Computed values

[r2SCAN meta-GGA] YCo (space group I41/amd): spin polarisation of a current along its best direction = 9 %, largest altermagnetic splitting = 1.72 eV, mean altermagnetic splitting = 0.278 eV, lead of the best altermagnetic order over the best other = 41.4 meV per magnetic atom